compound; space group; system; observed; functional; remark; result
LiNbO3-type InFeO3; -; cadmium dopant on an iron site (Cd_Fe), x_Cd = 12.5%; -; r2SCAN; not the ground state; "unit-cell parameter a 5.331 Å; length of lattice vector c 14.22 Å; mean distance between the dopant and its 6 nearest neighbours 2.274 Å; volume change per atom 1.627 %"
La2MnGa6; Fm-3m; (111) surface, 5.1 Å film; -; LDA; -; "density of states within about 0.2 eV of the Fermi energy 0.723 states/eV per atom; spin polarization near the Fermi level -9.62 %; largest on-site spin moment 2.107 μ_B"
LaScAl2O6; Imm2; Sn substituting for Al, 1 in 8; -; LDA; doubtful; "M_tot per cell 0.000 μ_B; largest on-site spin moment 0.000 μ_B"
(11-20) trigonal Ga2NAs surface; No. 156; t_film = 3.6 Å; -; PBEsol; -; surface energy per unit area 0.15 J/m^2
trigonal ordered AlP0.5As0.5; No. 156; -; -; PBE; -; volume 22.1 Å³/atom
epsilon-InSe; P-6m2; sheet, 3 layers; -; PBE+D3(BJ); -; reciprocal of the direction-averaged inverse hole effective mass 1.551 m_e
tetragonal vanadium cobalt boride (VCoB2); No. 119; (100) facet, t_film = 7.4 Å; -; r2SCAN; -; electron work function 4.58 eV
B2 TiZn; -; neutral zinc vacancy (V_Zn), 32-atom host supercell, Zn-rich regime; -; MACE-MPA-0 (machine-learned potential); -; defect formation enthalpy ΔH_f 1.85 eV
rock-salt columbium carbide; -; -; -; LDA; -; "density of states within about 0.2 eV of the Fermi energy 0.362 states/eV per atom; mean Fermi speed 8.147 10⁵ m/s"
hexagonal indium carbide (InC); No. 194; (0001) facet, t_film = 7.5 Å; -; PBEsol; doubtful; density of states within about 0.2 eV of the Fermi energy 0.780 states/eV per atom
trigonal gallium vanadium carbide (GaVC2); No. 156; (11-20) facet, t_film = 6.7 Å; -; PBEsol; -; surface energy per unit area 1.26 J/m^2
fcc elemental ruthenium; -; substitutional gold dopant (Au_Ru), 1/27 substitution; -; PBEsol; -; energy of substitution 0.54 eV
orthorhombic aluminum gallium arsenide (AlGa2As3); No. 44; zinc dopant on a gallium site (Zn_Ga), 1/10 substitution; -; PET-OMat-S (machine-learned potential); -; energy of substitution 0.44 eV
monoclinic As2Se3 (diarsenic triselenide); No. 14; ultrathin sheet, layer count 1; -; LDA; -; reciprocal of the direction-averaged inverse hole effective mass 0.406 m_e
(11-20) rhombohedral ordered Hg0.5Zn0.5Se surface; No. 160; t_film = 4.1 Å; -; HSE06; -; computed electronic band gap 2.54 eV
cubic dimagnesium germanide; -; neutral antisite germanium on the magnesium sublattice (Ge_Mg), 24-atom host supercell, Ge-rich regime; -; MACE-MPA-0+D3(BJ) (machine-learned potential); -; defect formation enthalpy ΔH_f 1.01 eV
Ti3Co3GeSi2; P-62m; -; -; PET-OMat-S (machine-learned potential); -; "G_H 86.69 GPa; aggregate Young's modulus Y (VRH) 222.5 GPa; elastic stiffness coefficient c11 273.1 GPa; elastic stiffness coefficient c12 104.0 GPa; elastic stiffness coefficient c13 134.1 GPa; elastic stiffness coefficient c33 248.6 GPa"
ordered SnSe0.5S1.5; -; ultrathin sheet; -; PBE; -; electron affinity χ 5.28 eV
(110) B31 nickel monosilicide surface; -; t_film = 7.0 Å; bulk NiSi (Pnma): band gap 0 eV (metallic, no gap); vdW-DF2; -; computed electronic band gap 0.00 eV
(11-20) rhombohedral ZrNbBSi surface; No. 160; t_film = 3.4 Å; -; WC; -; electron affinity χ 3.90 eV
orthorhombic ordered In0.625Ga0.25Al0.125Sb; No. 38; neutral lithium interstitial (Li_i), 32-atom supercell; -; r2SCAN; -; "computed largest eigenvalue gap in the neighborhood of the Fermi level 0.233 eV; computed electronic gap between occupied and empty levels 0.000 eV"
orthorhombic Bi2Se3 (dibismuth triselenide); No. 62; (100) facet, t_film = 11.7 Å; -; PBEsol; -; surface energy per unit area 0.15 J/m^2
tetragonal ordered PbZr0.5Ti0.5O3; No. 99; fluorine dopant on an oxygen site (F_O) (next to 1 Zr), 1/24 substitution; -; PBEsol; doubtful; "M_tot per cell 0.006 μ_B; largest on-site spin moment 0.012 μ_B"
monoclinic CoAl2 intermetallic; No. 10; (001) facet, t_film = 12.7 Å; -; RPBE; -; electron work function 4.12 eV
CuPt-type In0.5Al0.5P; -; neutral lithium interstitial (Li_i), 28-atom supercell, referenced to the pure elements; -; PBE; -; defect formation enthalpy ΔH_f 0.29 eV
rhombohedral B6P (boron subphosphide); No. 166; -; band gap 3.3 eV (boron carbide type, 300 K, indirect, E perpendicular to c, optical absorption); RPBE; -; "computed largest eigenvalue gap in the neighborhood of the Fermi level 2.510 eV; computed electronic gap between occupied and empty levels 2.510 eV"
rhombohedral cadmium manganese sulfide (CdMnS2); No. 160; (11-20) facet, t_film = 8.2 Å; -; PBE; not the ground state; largest on-site spin moment 4.295 μ_B
ordered AlTe0.5Se0.25S0.25; -; ultrathin sheet; -; PBE+rVV10L; doubtful; electron affinity χ 3.75 eV
hexagonal ordered Ta0.8Nb0.2N; No. 187; carbon dopant on a nitrogen site (C_N) (site 2 of 3), x_C = 20%; -; r2SCAN; -; "unit-cell parameter a 2.960 Å; length of lattice vector c 14.39 Å; mean distance between the dopant and its 6 nearest neighbours 2.222 Å; volume change per atom 1.174 %"
Mo2WC3; R32; -; -; r2SCAN; -; computed electronic band gap 0.00 eV
HfTiO4; Pmn21; (100) surface, 3.9 Å film; -; PBEsol; -; electron affinity χ 3.41 eV
rhombohedral KNO3 (nitrate of potash); No. 160; (11-20) facet, t_film = 8.3 Å; -; r2SCAN; -; surface energy per unit area 0.22 J/m^2